Computed values

Within HSE06 hybrid DFT, c-boron nitride is found to have a distance from B to N (the 4 nearest N) of 1.56 Å and a stretching force constant between B and N (the 4 nearest N) of 10.5 eV/Å².